Simulation summary

formula  space group  system  theory  remark  result
PbTe2  Pa-3  -  HSE06 hybrid DFT  -  calculated widest gap near the Fermi level 0.754 eV; calculated gap between filled and empty levels 0.754 eV
MgCdZn3O5  Cm  -  r²SCAN+rVV10  -  calculated widest gap near the Fermi level 1.148 eV; calculated gap between filled and empty levels 1.148 eV
K2ScBiTe4  P2/m  -  mBEEF  -  calculated widest gap near the Fermi level 1.767 eV; calculated gap between filled and empty levels 1.767 eV
SnSi5C6  R3  -  PBEsol+D3(BJ)  -  calculated widest gap near the Fermi level 2.239 eV; calculated gap between filled and empty levels 2.239 eV
Pb2SeO4F2  C2/c  P(O) center (site 1 of 2), 1/16 substitution  HISS  -  calculated widest gap near the Fermi level 2.434 eV; calculated gap between filled and empty levels 2.434 eV; net spin moment of the cell 1 μB; largest spin moment on one atom 0.466 μB
In3Ga5Se4S4  P1  neutral O interstitial, 32-atom cell  SCAN0  -  calculated widest gap near the Fermi level 2.699 eV; calculated gap between filled and empty levels 2.699 eV
Sr3YRhO6  R-3c  Ir(Rh) center, 1/4 substitution  HSE06 hybrid DFT  -  calculated widest gap near the Fermi level 3.757 eV; calculated gap between filled and empty levels 3.757 eV
Na3Ag3Mn3Te5S  Cm  dopants close together  r²SCANh  not the ground state  calculated widest gap near the Fermi level 1.371 eV; calculated gap between filled and empty levels 1.371 eV; net spin moment of the cell 30 μB; largest spin moment on one atom 4.625 μB